Computed values

[r2SCAN+rVV10] fluorinated (-111) facet of m-ZrO2 carrying 18.0 F per square nanometre, reaction Zr(HCOO)2* + F* + HCOOH(g) → Zr(HCOO)3* + HF(g) at a top Zr atom (originally bonded to 6 F; already out on the surface, 6.4 Å from its lattice site), on a reconstructed surface, cell area 1.33 nm² (remark: not checked against measurements; includes a rearrangement of the surface; the surface has many rebuilt forms, and lower ones may exist; the surface is metastable, as it has a lower form): reaction energy ΔE for taking up the ligand = 0.03 eV
[RPBE//r2SCAN+rVV10] fluorinated (111) surface of cubic bixbyite Y2O3, 3.1 F atoms/nm², reaction Y* + F* + Si(CH3)3(OCH3)(g) → Y(OCH3)* + SiF(CH3)3(g) at a top Y atom (originally bonded to 3 O and 3 F), 1.94 nm² supercell (remark: not checked against measurements): reaction energy ΔE for taking up the ligand = 0.12 eV
[r2SCAN+rVV10] five-coordinate site of ScF3(100), reaction Sc(acnac)2* + F* + Hacnac(g) → Sc(acnac)3* + HF(g) (acnac = 4-iminopent-2-en-2-olate) at a top Sc atom (originally bonded to 5 F), 1.62 nm² supercell (remark: not checked against measurements; a state may be metastable; crowded by its periodic images; includes a rearrangement of the surface): reaction energy ΔE for taking up the ligand = 0.65 eV
[rev-vdW-DF2//r2SCAN+rVV10] five-coordinate site of CrF3(01-12), reaction CrCl2* + F* + HCl(g) → CrCl3* + HF(g) at a top Cr atom (originally bonded to 5 F), 1.27 nm² supercell (remark: not checked against measurements; a state may be metastable; its electronic state is in doubt): reaction energy ΔE for taking up the ligand = 0.53 eV
[rev-vdW-DF2//r2SCAN+rVV10] bare anatase TiO2(101), reaction Ti* + CF3COOH(g) → Ti(CF3COO)* + H* (on O) at a top Ti atom (originally bonded to 5 O), 1.55 nm² cell (remark: not checked against measurements): reaction energy ΔE for taking up the ligand = -1.23 eV
[RPBE//r2SCAN+rVV10] α-PdCl2 (110), reaction Pd(CF3COO)* + Cl* + CF3COOH(g) → Pd(CF3COO)2* + HCl(g) at a top Pd atom (originally bonded to 4 Cl), 1.55 nm² supercell (remark: not checked against measurements): reaction energy ΔE for taking up the ligand = 0.60 eV
[RPBE//r2SCAN+rVV10] LiF(100) surface, reaction Li* + F* + CH3SH(g) → Li(SCH3)* + HF(g) at a top Li atom (originally bonded to 5 F), 1.18 nm² supercell (remark: not checked against measurements): reaction energy ΔE for taking up the ligand = 1.77 eV
[ωB97M-V//r2SCAN+rVV10] bare bixbyite Sc2O3(111), reaction Sc(CF3COO)2* + CF3COOH(g) → Sc(CF3COO)3* + H* (on O) at a top Sc atom (originally bonded to 5 O), 1.67 nm² cell (remark: not checked against measurements; a state may be metastable): reaction energy ΔE for taking up the ligand = -2.47 eV